First-principles data

Ti₂TaNbRu₄ [P4/mmm, #123], Ru(Ta)⁰ defect, pure-element reservoirs, 32-atom supercell by PBE -> formation energy 0.9 eV